When thermal ALD of RuAl on Al/Ru-terminated RuAl(110) from Ru(CO)5, then Al(CH3CH(CH2)CH3)3 (doses: 10 Pa for 2 s then 100 Pa for 10 s, with 5 s purges) is calculated with a mean-field microkinetic model on RPBE//rev-vdW-DF2 (worse than guessing on published processes) (remark: this model missed its lab check; growth from the precursor alone may be false; the model has no sink for the precursor's carbon, so any that stays limits growth; unlimited, CVD-like growth from an endless supply of gas, off the film's composition, with solid C favoured; not yet steady), the net Al loading per cycle at T = 200 °C is 3.1 atoms/nm² and the net Ru loading per cycle at T = 200 °C is 810 atoms/nm².